Computed values

We ran r²SCAN on Bi3AlO6 (space group Cmc21) and found that its effective electron mass in the a direction is 0.53 m_0, its conduction-band effective mass along c is 0.98 m_0 and its electron effective mass along [010] is 1.3 m_0.